Calculated properties

PbMg2F6 (P-31m) by r²SCAN -> a-axis lattice constant 5.252 Å, c-axis length 5.211 Å, mass density 4.933 g cm⁻³, mean nearest-neighbour distance 2.035 Å, smallest interatomic separation 1.979 Å
Al2Ta4CN (P-3m1) by r²SCAN -> a-axis lattice constant 3.015 Å, c-axis length 14.22 Å, mass density 11.93 g cm⁻³, mean nearest-neighbour distance 2.343 Å, smallest interatomic separation 2.161 Å
Cu2ZnBr4 (P-42m) by GGA-PBEsol -> a-axis lattice constant 5.607 Å, c-axis length 5.452 Å, mass density 4.961 g cm⁻³, mean nearest-neighbour distance 2.425 Å, average bond length from Cu to its 4 closest atoms 2.428 Å
Cu5Sc (P6/mmm), Ag_Cu (6-fold site), 1 in 30 by r²SCAN -> a-axis lattice constant 4.858 Å, c-axis length 4.070 Å, avg. dopant–NN distance (6 neighbors) 2.547 Å, ΔV_atom/V_atom 1.406 %
gamma-molybdenum monocarbide (P-6m2) by r²SCAN -> a-axis lattice constant 2.911 Å, c-axis length 2.817 Å, mass density 8.671 g cm⁻³, mean nearest-neighbour distance 2.193 Å, average bond length from Mo to its 6 closest atoms 2.193 Å [observed: a = 2.9 Å (γ, hexagonal), density 8.7 g/cm³ (γ, hexagonal)]
Sn4Cu2Ag7Ni3 (Pm), Pt_Cu (next to 4 Ag, 4 Ni and 4 Sn), 1 in 4 by GGA-PBEsol -> a-axis lattice constant 5.623 Å, b 4.481 Å, c-axis length 10.27 Å, avg. dopant–NN distance (12 neighbors) 2.841 Å, ΔV_atom/V_atom 0.621 %
hafnium oxide (P4_2/nmc), Fe_Hf, 1 in 16 by HSE -> a-axis lattice constant 3.578 Å, c-axis length 5.236 Å, avg. dopant–NN distance (4 neighbors) 1.796 Å, ΔV_atom/V_atom 1.073 %
Ir3W (Pm-3m), Ta_W, 1 in 8 by r²SCAN -> a-axis lattice constant 3.881 Å, avg. dopant–NN distance (12 neighbors) 2.765 Å, ΔV_atom/V_atom 0.287 %
2H-niobium disulfide, Mn_Nb, 1 in 8 by r2SCAN+rVV10 -> a-axis lattice constant 3.327 Å, c-axis length 12.06 Å, avg. dopant–NN distance (6 neighbors) 2.382 Å, ΔV_atom/V_atom -0.474 %
Ga3In2As4Sb (F222), Zn_In, 1 in 6 by r²SCAN -> a-axis lattice constant 5.837 Å, b 5.839 Å, c-axis length 30.10 Å, avg. dopant–NN distance (4 neighbors) 2.531 Å, ΔV_atom/V_atom -1.927 %
PdPt3Co4 (P4/mmm) by GGA-PBEsol -> a-axis lattice constant 2.653 Å, c-axis length 14.65 Å
TlEr (Pm-3m), Pb_Tl, 1 in 16 by GGA-PBEsol (remark: doubtful: the cells may be in different spin or electronic states, so their differences needn't come from the stated change) -> a-axis lattice constant 3.774 Å, avg. dopant–NN distance (8 neighbors) 3.279 Å, ΔV_atom/V_atom 0.718 %
stannite-type copper cobalt tin sulfide by r²SCAN -> a-axis lattice constant 5.371 Å, c-axis length 10.72 Å [observed: a = 5.396 Å (tetragonal)]
actinium oxychloride (P4/nmm) by HSE -> a-axis lattice constant 4.248 Å, c-axis length 7.127 Å, mass density 7.190 g cm⁻³, mean nearest-neighbour distance 2.726 Å, smallest interatomic separation 2.469 Å [observed: a = 4.25, c = 7.08 Å (PbFCl type), density 7.23 g/cm³ (tetragonal)]
Zn2Pt2La (I4/mmm) by r²SCAN -> a-axis lattice constant 4.048 Å
Pb3S2Te (C2/c), In substituting for Pb (site 1 of 2), 1 in 18 by r²SCAN -> a-axis lattice constant 7.495 Å, c-axis length 7.609 Å, avg. dopant–NN distance (6 neighbors) 2.995 Å, ΔV_atom/V_atom 0.413 %
Pt2CuAl2 (P4/mbm) by r²SCAN -> a-axis lattice constant 7.254 Å, c-axis length 2.807 Å
WSi5C6 (P2), N_C (next to 3 Si and 1 W), 1 in 12 by r²SCAN -> a-axis lattice constant 4.415 Å, b 4.437 Å, c-axis length 7.003 Å, avg. dopant–NN distance (4 neighbors) 1.925 Å, ΔV_atom/V_atom -0.861 %
Zn6PdCo (P4/mmm) by r²SCAN -> a-axis lattice constant 3.750 Å, c-axis length 7.476 Å
Rh2O3(II)-type alumina, Sb_Al, 1 in 16 by HSE -> a-axis lattice constant 7.074 Å, b 4.855 Å, c-axis length 5.026 Å, avg. dopant–NN distance (6 neighbors) 2.200 Å, ΔV_atom/V_atom 4.308 %
Au2PdMg8 (Immm), Zn_Mg (next to 2 Au, 8 Mg and 2 Pd), 1 in 32 by r²SCAN -> a-axis lattice constant 4.469 Å, b 7.442 Å, c-axis length 12.53 Å, avg. dopant–NN distance (12 neighbors) 2.910 Å, ΔV_atom/V_atom -0.651 %
MgZnSe2 (P1), Ga substituting for Zn (site 2 of 3), 1 in 6 by r²SCAN -> a-axis lattice constant 4.150 Å, b 6.685 Å, c-axis length 10.96 Å, avg. dopant–NN distance (4 neighbors) 2.590 Å, ΔV_atom/V_atom 1.652 %
GaAg3Mg4 (P4/mmm) by r²SCAN -> a-axis lattice constant 3.298 Å, c-axis length 13.36 Å
MnAsSe4, sheet by r²SCAN -> a-axis lattice constant 3.584 Å, b 6.271 Å, z_max − z_min of the atomic positions 2.944 Å